{"compound": "TaTe₈V₃", "space_group": "R-3m, #166", "system": "two-dimensional structure, 2 layers thick", "method": "rev-vdW-DF2", "remark": "doubtful: the cells may differ in a second way, such as a distortion that only some of them made, so their differences needn't come from the stated change", "cleavage energy [J/m²]": 0.30}
{"compound": "F₂I₂O₆Sn", "space_group": "P2₁, #4", "system": "two-dimensional structure, 2 layers thick", "method": "rVV10", "cleavage energy [J/m²]": 0.50}
{"compound": "B₂O₆U", "space_group": "C2/c, #15", "system": "two-dimensional structure, 2 layers thick", "method": "r2SCAN+D3(BJ)", "cleavage energy [J/m²]": 0.38}
{"compound": "Ga₄S₃Te", "space_group": "Cm, #8", "system": "two-dimensional structure, 1L", "method": "PET-OMAD-S+D3(BJ) (machine-learned potential)", "cleavage energy [J/m²]": 0.43}